Simulation summary

InGa4As3Sb2 (No. 160) was studied in DFT-LDA, where its average DOS within approximately ±0.2 eV of the Fermi level equals 0.029 states/eV per atom.
Within HSE, Ag2SnSe2Te (No. 36) (0.5 GPa) is found to have a longest Ag bond length in the first coordination shell of 2.825 Å and a (V − V_0)/V_0 of -1.163 %.
Y3ScAl4 (No. 229) was studied in r²SCAN, where its lattice constant a equals 7.099 Å, its crystal density equals 3.895 g/cc and its mean nearest-neighbour distance equals 3.074 Å.
IrSn2 (Fm-3m) (+0.75% biaxial strain in the (110) plane) was studied in PET-MAD-S 1.6 (machine-learned potential), where its strain energy equals 1.070 meV per atom and its mean biaxial stress (tension positive) equals 1.041 GPa.
Within SCAN, Ruddlesden-Popper Ba2SnO4 (No. 139) (+2% uniaxial deformation along [110]) is found to have an energy at which optical absorption first reaches 10 per micrometre of 4.484 eV, a R at 589 nm of 11.91 %, an optical constant n at 589 nm of 2.054, an imaginary part of the refractive index at 589 nm of 0.000, an optical constant n at 193 nm of 2.464 and an imaginary part of the refractive index at 193 nm of 0.884.
MgCdCoAs2O8 (P1) (+1.6% biaxial strain in the (001) plane) was studied in r2SCANh, where its net magnetic moment μ equals 0.2 μB/atom.
Sr2CuTeO6 (I4/m) was studied in GGA-PBEsol, where its formation enthalpy equals -1.9 eV per atom.
Within HSE, LaAuSe2 (Pnnm) (on the lattice of LaAuS2) is found to have a calculated minimum direct band gap of 2.141 eV.